SrO2 (P-6m2), wavelength: 589 / HSE06 with independent particles / absorption coefficient at 589 nm on HSE06's bands 0 per μm / electronic permittivity by independent particles on HSE06's bands 2.76 / Abbe number on HSE06's bands 46.7